Crystal	Case	Theory	Remark	BE(Co 2p3/2) relative to the Fermi edge with single-line experimental calibration [eV]
clean Co(0001)	surface Co atom (bonded to H and 9 Co; level with the adsorbate-free surface's top heavy atom; one of 2 alike) beside reacted SiHCl3 (split into Cl2Si (on Co), H (on Co) and Cl (on Co)), coverage 1.19 per nm²	PBEsol ΔSCF on r2SCAN+rVV10 geometries	its lab check passed, but had no case like this; its calibration, in a metal, may not carry over; other products may be lower; about the mean of a spin-split line	778.18